DFT results

We ran collision-limit rate theory on ωB97M-V//ωB97X-D3(BJ) on the gas-phase reaction HfI4 + SiH3OSiOSiH3 → Hf(SiI(OSiH3)2)I3 (second reactant: a molecular model of a twofold Si, which is a silylene; surface modeled: silica) (remark: not checked against measurements; no saddle was found, and the real rate may be far lower; the new group bends back onto the metal, which a surface may not allow; one step's saddle wasn't found in DFT; the bond is only partly broken in the product) and found that its log10 of an upper bound on the rate constant in cm³ molecule⁻¹ s⁻¹ (100 °C, high-pressure limit) is -9.7, its log10 of an upper bound on the rate constant in cm³ molecule⁻¹ s⁻¹ (200 °C, high-pressure limit) is -9.9, its log10 of an upper bound on the rate constant in cm³ molecule⁻¹ s⁻¹ (300 °C, high-pressure limit) is -10.6 and its log10 of an upper bound on the rate constant in cm³ molecule⁻¹ s⁻¹ (400 °C, high-pressure limit) is -11.3.
When the reaction MoO2Br2 → MoO2Br* + Br* on bare platinum(111) (simulation cell cross-section 1.07 nm²) is calculated with RPBE//r²SCAN+rVV10 (remark: r2SCAN+rVV10 missed its lab check on barriers; its electronic state is in doubt; the adsorbed molecule has a nearly broken bond), the activation barrier (from the adsorbed state) is 0.66 eV.
We ran r²SCAN+rVV10 on polar orthorhombic (Pca21) ZrO2 with Ge on 6.25% of the cation sites ((001) film at -1% biaxial strain, one quasi-random Zr30Ge2O64 cell, uniform polarization reversal through the tetragonal structure) and found that its volume per cation site (at the transition state) is 33.43 Å³ and its calculated band gap (at the transition state) is 4.5 eV.
We ran r²SCAN on HSE06 geometries on a substitutional Cr impurity at the Ga site (Cr_Ga) in wurtzite GaN (charge 0, spin 3/2, about C1 symmetry, nucleus: Cr with 4 N at 1.95 to 1.99 Å, part of the defect and with the most spin) and found that its net spin on the atom (in its Voronoi cell) is 2.750 electrons.
When a Zn atom (neighbours O at 1.84, 1.87 and 2.16 Å; nearest metal Zn at 2.81 Å; 2.08 Å from the defect) at an O vacancy (charge +1; the missing O was bonded to 1 In and 3 Zn; nearest metals Zn at 1.5 Å, Zn at 2.1 Å, In at 2.5 Å, Zn at 3.5 Å and Ga at 3.6 Å) in amorphous In-Ga-Zn oxide (In:Ga:Zn = 2:1:2) is calculated with DFT-r2SCAN (remark: a learned potential made the glass; it may ionize in a larger cell; this form is never the stable one in HSE06), the net s spin on the atom (in its PAW sphere) is 0.015 electrons, the net p spin on the atom (in its PAW sphere) is 0.027 electrons and the net d spin on the atom (in its PAW sphere) is 0.017 electrons.
When an O interstitial (O_i) in cubic Y2O3 (charge +1, spin 1/2, about C1 symmetry, nucleus: Y with 7 O at 2.18 to 2.33 Å, 2.31 Å from the atom with the most spin) is calculated with DD-PBE0 on HSE06 geometries, the net spin on the atom (in its Voronoi cell) is -0.005 electrons.
We ran DFT-HSE06 on the complex formed by interstitial H and an O interstitial (H_i–O_i) in HfO2 [Pca21, no. 29] (global-minimum configuration found for each charge state) (remark: not checked against measurements) and found that its relaxation volume (charge -1, Fermi level at the valence band top) is 9.7 Å³, its relaxation volume (charge -1, Fermi level at the conduction band bottom) is 8.3 Å³, its slope of the formation energy with tensile biaxial strain in the (001) plane (charge -1, Fermi level at the valence band top) is -112 meV/% and its slope of the formation energy with tensile strain under uniaxial stress along [100] (charge -1, Fermi level at the valence band top) is -34 meV/%.
We ran rev-vdW-DF2 on substrate-free 1L 2H-WTe2 with one H adatom (remark: the same atoms are lower as another defect; not checked against measurements) and found that its binding energy of the free neutral atom to the sheet (positive if bound) is 0.75 eV.
We ran LC-ωPBE-D3(BJ)/SMD//B3LYP-D4 on the aqueous oxidation of the Si-Si bond of SiH(OH)-SiH2 in the ring SiH(OH)(SiH2)4 (a cluster model of amorphous silicon) by H2O2 (explicit solvation by 3 extra waters, 1 molar etchant, oxidation in more than one elementary step) (remark: this method missed its lab check) and found that its Gibbs energy of the reactant complex relative to the separated reactants (25 °C) is 23.7 kJ/mol, its Gibbs energy of the first transition state relative to the separated reactants (Si-O forms and 3 H transfers, 25 °C) is 78.2 kJ/mol, its Gibbs energy of the intermediate relative to the separated reactants (adduct, 25 °C) is 76.7 kJ/mol, its Gibbs energy of the second transition state relative to the separated reactants (Si-O forms, Si-Si breaks, O-O breaks and H transfer, 25 °C) is 107.1 kJ/mol and its Gibbs energy of the product complex relative to the separated reactants (25 °C) is -502.5 kJ/mol.
When the aqueous cleavage of the Si-N bond of Si(SiH3)(NH2)2-NHSiH3 (a cluster model of silicon-rich nitride) by H3PO4 (3 further explicit waters, etchant at 1 mol/L, associative path) is calculated with ωB97M-V/SMD//B3LYP-D4 (remark: this method missed its lab check), the Gibbs energy of the reactant complex relative to the separated reactants (25 °C) is -0.8 kJ/mol, the Gibbs energy of the first intermediate relative to the separated reactants (adduct, 25 °C) is -58.9 kJ/mol, the Gibbs energy of the second transition state relative to the separated reactants (2 H transfers, 25 °C) is -17.4 kJ/mol, the Gibbs energy of the second intermediate relative to the separated reactants (adduct, 25 °C) is -34.1 kJ/mol, the Gibbs energy of the third transition state relative to the separated reactants (3 H transfers, 25 °C) is 9.1 kJ/mol and the Gibbs energy of the third intermediate relative to the separated reactants (adduct, 25 °C) is -36.6 kJ/mol.
When the reaction CH3* + H* → CH4(g) (recombinative desorption) at two bonded surface atoms (Ga-CH3 and N-H) on otherwise clean In0.25Ga0.75N(10-10) (1.39 nm² cell) is calculated with r²SCAN+rVV10 (remark: this method missed its lab check on barriers; one random arrangement of the alloy), the activation barrier is 2.35 eV and the reverse barrier (from the adsorbed products) is 1.03 eV.
When interstitial As in C [Fd-3m] (charge +2, 1 unpaired electron, no free-carrier scattering) is calculated with PBEsol (partly with r²SCAN force constants) + T-matrix and Boltzmann transport (remark: the same calculation in r2SCAN missed its lab check on dopants that give free carriers; leaves out scattering by the defect's spin or reorientation; from a small supercell, whose images affect the defect strongly), the lattice thermal conductivity at 300 K (1e17 defects/cm³) is 2280 W/(m K), the lattice thermal conductivity at 300 K (1e18 defects/cm³) is 2020 W/(m K), the lattice thermal conductivity at 300 K (1e19 defects/cm³) is 1200 W/(m K) and the lattice thermal conductivity at 300 K (1e20 defects/cm³) is 388 W/(m K).
When the third transition state in the aqueous cleavage of the P-O bond of PO(OH)2-OPO(OH)2 (a cluster model of phosphosilicate glass) by HF with H3O⁺ (3 further explicit waters, etchant at 1 mol/L, its parts already together, associative path; at this point: P-O breaks and H transfer) is calculated with ωB97M-V/SMD//B3LYP-D4, the P-O Wiberg bond order (bond to the leaving group) is 0.25, the intrinsic atomic orbital charge on the central P is 2.32 e and the intrinsic atomic orbital charge on the leaving O is -1.04 e.
When the Si-P complex formed by replacing two Cu atoms with one Si and one P in Cu [Fm-3m, no. 225] (108-site cell, d_pair = 4.40 Å, site-to-site distance 4.37 Å, 2 host neighbors in common) is calculated with DFT-r2SCAN, the change in the relaxation volume on pairing is -0.1 Å³, the largest displacement of a host atom is 0.03 Å, the Bader charge of Si is 0.11 e, the shortest Si-Cu distance is 2.51 Å, the displacement of Si off the lattice site is 0.02 Å and the Bader charge of P is -0.57 e.
We ran HSE06 on r²SCAN geometries on an In atom (bonded to 5 O at 2.08 to 2.28 Å) in InGaZnO4 (amorphous, quench rate = 3 K/ps) (quenched structure 8, no defects) (remark: such values missed their lab check, which had only other elements; a learned potential made the glass) and found that its quadrupole coupling C_Q of ¹¹⁵In is -147 MHz.
We ran r²SCAN+rVV10 on MoO2Br2 adsorbed on a full inhibitor layer of bis(dimethylamino)dimethylsilane (bound by SiMe2(NMe2)2 + H* → SiC4H12N* + C2H7N; 2.1 per nm²), less one molecule per cell, on non-crystalline SiO2 with 4.1 surface OH groups per square nanometer (simulation cell cross-section 1.45 nm²) (remark: not checked against measurements; one patch of a glass that a learned potential made; the reference layer relaxed to a lower form; the slab has a lower form) and found that its molecular adsorption energy (negative if bound) is -0.78 eV.